Computed values

Gd2ZnO4 [C2/m], Ag substituting for Zn, 1 in 4 / hybrid DFT (HSE06) / ΔE_sub 3.41 eV
ZrTaC2 [P3m1, No. 156], Sc-for-Ta substitution (site 2 of 3), sublattice concentration 1/9 / SevenNet-0 (machine-learned potential) / ΔE_sub -0.50 eV
NiSnSb [R-3m, No. 166], Bi-for-Sb substitution, sublattice concentration 1/8 / DFT (LDA) (remark: doubtful: it includes the strain energy of another functional's geometry) / ΔE_sub 0.25 eV
Mn5Si3-type Zr5Si3 [P63/mcm], Sn substituting for Si, 1 in 12 / hybrid DFT (HSE06) / ΔE_sub 0.99 eV
SrCa3Mg [Pm-3m, No. 221], In-for-Mg substitution, sublattice concentration 1/6 / hybrid DFT (HSE06) / ΔE_sub -1.11 eV
Ba2YB2O6Cl [P21/m], Lu substituting for Y, 1 in 4 / optB88-vdW (remark: doubtful: it includes the strain energy of another functional's geometry) / ΔE_sub 0.33 eV
hexagonal Ga2S3 [P61, No. 169], As-for-Ga substitution (site 1 of 2), sublattice concentration 1/12 / DFT (r2SCAN) / ΔE_sub 2.54 eV
ferroelectric LiNbO3 [R3c], S substituting for O, 1 in 24 / DFT (r2SCAN) / ΔE_sub 4.19 eV
ordered In0.75Ga0.25As [P-4m2, No. 115], Sn-for-In substitution (site 3 of 3), sublattice concentration 1/12 / r²SCAN+D3(BJ) (remark: doubtful: it includes the strain energy of another functional's geometry) / ΔE_sub 1.11 eV
B4PAs2Sb [Cm, No. 8], S-for-As substitution (site 1 of 2), sublattice concentration 1/12 / vdW-DF3-opt2 / ΔE_sub 1.13 eV
K3WO3F3 [R3], Rb substituting for K (site 2 of 3), 1 in 12 / hybrid DFT (HSE06) (remark: doubtful: it includes the strain energy of another functional's geometry) / ΔE_sub 0.22 eV
SrCa2Zn2 [C2/m, No. 12], Na-for-Sr substitution, sublattice concentration 1/5 / vdW-DF2 (remark: doubtful: it includes the strain energy of another functional's geometry) / ΔE_sub 0.28 eV
rhombohedral perovskite BiAlO3, P-for-Al substitution, sublattice concentration 1/8 / DFT (LDA) (remark: doubtful: it includes the strain energy of another functional's geometry) / ΔE_sub 6.97 eV
Pb5CdS3Se3 [Pmm2], N substituting for S (site 1 of 3), 1 in 6 / MACE-MPA-0 (machine-learned potential) / ΔE_sub 3.12 eV
Ru2Si [Pnma, No. 62], Co-for-Ru substitution (site 2 of 2), sublattice concentration 1/16 / DFT (r2SCAN) / ΔE_sub 0.29 eV
Ti5NbC3N3 [P3m1], F substituting for N (site 3 of 3), 1 in 12 / DFT (PBEsol) (remark: doubtful) / ΔE_sub -0.55 eV
MnFeCo2Ni4 [P4mm, No. 99], Au-for-Ni substitution (next to 4 Co, 4 Fe and 4 Ni), sublattice concentration 1/16 / DFT (PBEsol) / ΔE_sub 0.74 eV
Au4In2SnSb [I4/mmm, No. 139], Bi-for-Sn substitution, sublattice concentration 1/4 / r²SCAN+SOC (remark: doubtful: it includes the strain energy of another functional's geometry) / ΔE_sub 0.40 eV
AgPb2ClBr4 [C2/m, No. 12], In-for-Pb substitution, sublattice concentration 1/6 / DFT (r2SCAN) / ΔE_sub 1.16 eV
Hf2CN [Pmm2, No. 25], O-for-N substitution (site 3 of 4), sublattice concentration 1/8 / DFT (PBEsol) / ΔE_sub -1.28 eV
MoPt2Si3 [Pmc21], V substituting for Mo, 1 in 4 / MACE-MPA-0 (machine-learned potential) / ΔE_sub 0.08 eV
Pt3Al [P4/mbm, No. 127], Sc-for-Al substitution, sublattice concentration 1/8 / DFT (r2SCAN) / ΔE_sub -1.09 eV
NaHgPO4 [Cmcm, No. 63], F-for-O substitution (site 2 of 2), sublattice concentration 1/16 / SevenNet-l3i5 (machine-learned potential) / ΔE_sub -0.89 eV
Sc4Au3Sn [R-3m, No. 166], Al-for-Sn substitution, sublattice concentration 1/4 / DFT (PBEsol) / ΔE_sub 0.26 eV